Calculated properties

BiLiF4 (I4_1/a, tetragonal), Cl_F center, 1-in-16 replacement / HSE06 / computed maximum gap around the Fermi energy: 5.962 eV / computed energy of the lowest unoccupied state relative to the highest occupied state: 5.962 eV
ferrous tantalate (FeTa2O6) (C2/m, monoclinic), V_Ta^{0} center, supercell of 36 atoms / PBEsol / computed maximum gap around the Fermi energy: 0.552 eV / computed energy of the lowest unoccupied state relative to the highest occupied state: 0.552 eV
hexagonal perovskite Ta4Ba5O15 / HSE06 / computed maximum gap around the Fermi energy: 4.544 eV / computed energy of the lowest unoccupied state relative to the highest occupied state: 4.544 eV [observed: optical gap 3.97 eV (hexagonal layered perovskite, powder, 298 K, UV-vis diffuse reflectance)]
2H-moly disulfide, Br_S center, 1-in-16 replacement / HSE06+D3(BJ) / computed maximum gap around the Fermi energy: 0.912 eV / computed energy of the lowest unoccupied state relative to the highest occupied state: 0.000 eV
In3AlPAs3 (Pmm2), Ga substituting for Al, 1 in 4 / HSE12 / computed maximum gap around the Fermi energy: 1.197 eV / computed energy of the lowest unoccupied state relative to the highest occupied state: 1.197 eV
Al4CO4 (Cmc21), Pb substituting for Al (site 3 of 3), 12.5% Pb / PBEsol (remark: doubtful) / computed maximum gap around the Fermi energy: 1.542 eV
CuYSrSe3 (P2_1/m, monoclinic), As_Se center (next to 1 Cu), 1-in-12 replacement / r2SCAN / computed maximum gap around the Fermi energy: 1.027 eV / computed energy of the lowest unoccupied state relative to the highest occupied state: 0.000 eV
RaSrS2 (R-3m), As substituting for S, 1 in 14 / PBEsol / computed maximum gap around the Fermi energy: 1.245 eV / computed energy of the lowest unoccupied state relative to the highest occupied state: 0.000 eV